W2Ge (space group P-3m1)
functional: HISS+SOC
calculated electronic band gap: 0.00 eV

Sr2IrCd (space group Cm)
functional: MACE-MPA-0 (machine-learned potential)
K_0: 20 GPa

Al4GeO8 (space group C2/m), ε_[100] = -1%, uniaxial
functional: MACE-MPA-0 (machine-learned potential)
strain energy: 0.542 meV atom⁻¹
tension-positive uniaxial stress: -1.629 GPa

TiZrSr2O6 (space group C2/m)
functional: r²SCAN
remark: doubtful
hole effective mass m_h* harmonically averaged over directions: 1.879 m0

AsSCl (space group P2_1/m)
functional: MACE-MPA-0+D3(BJ) (machine-learned potential)
atomic volume: 24.4 Å³/atom

PbLaO2F (space group P21/m)
functional: HSE
electron effective mass m*: 0.89 m0

Pt3Ir6ZrHf2 (space group C2/m)
functional: SevenNet-0 (machine-learned potential)
transverse sound velocity v_t of the polycrystalline aggregate: 1.696 km s⁻¹
Debye temperature derived from elastic moduli: 227.2 K

Hf2GeN4 (space group I-42d), -1.2% uniaxial strain along [001]
functional: HSE
atomic volume: 12.6 Å³/atom

Hf2ZrSSe5 (space group P3m1)
functional: r2SCAN+rVV10
calculated electronic band gap: 0.65 eV

InPd (space group P6_3/mmc)
functional: r²SCAN
lowest zone-centre optic mode frequency (negative when imaginary): 122.1 cm-1

Sc2InGaN4 (space group P2/m)
functional: PBEsol on HSE06 bands + spin-orbit coupling
orientation-averaged electron mobility at room temperature: 139.9 cm²/Vs
μ_p at room temperature (isotropic average): 72.44 cm²/Vs

PdNb2 (space group P4/nmm)
functional: GGA-PBEsol
resistivity ρ at 300 K: 21.4 micro-ohm cm

D022 Al3Ta (space group I4/mmm), (100) in-plane biaxial strain of -1.5%, no out-of-plane cell relaxation
functional: HSE
calculated electronic band gap: 0.00 eV
expt.: unstrained Al3Ta (I4/mmm): band gap = 0 eV (metallic, no gap)

SnO2 (space group I-4)
functional: vdW-DF-C09
remark: doubtful: it includes the strain energy of another functional's geometry
formation enthalpy: -1.18 eV/atom
expt.: SnO2 (rutile, P42/mnm): formation enthalpy = -138.8 kcal/mol, or -2.006 eV/atom

TiAgKF6 (space group P312)
functional: r²SCAN
lowest zone-centre optic mode frequency (negative when imaginary): -28.66 cm-1
mean electronic dielectric constant ε_∞: 2.219
static refractive index n(0) averaged over directions: 1.490
extraordinary minus ordinary refractive index: -0.102

GaPt2CaSi (space group I4mm)
functional: LAK
electronic density of states near the Fermi level (within about 0.2 eV): 0.494 states/eV per atom